[HSEsol] orthorhombic LiO8 [F222, no. 22]: calculated band-gap energy = 0.00 eV
[AM05] rhombohedral InGa4P2As3 [R3m, no. 160], +2.4% biaxial strain in the (0001) plane, other dimensions held: calculated band-gap energy = 0.32 eV
[LDA] half-Heusler TiPtGe, +1% uniaxial strain along [111]: calculated band-gap energy = 0.87 eV
[MS-PBEl] rhombohedral Mg2RuGa3 [R-3m, no. 166], -2% biaxial strain in the (0001) plane: calculated band-gap energy = 0.00 eV
[HSE06+D3(BJ)] trigonal Sn2SiS2Se4 [P3m1, no. 156]: calculated band-gap energy = 0.81 eV
[M11] Li4SrAs2 [R-3m]: calculated band-gap energy = 5.67 eV
[PBEsol+SOC] MnCoPtAl [F-43m]: calculated band-gap energy = 0.00 eV
[PBEsol] Sn2CGe [P63mc], -1.2% biaxial strain in the (10-10) plane: calculated band-gap energy = 0.00 eV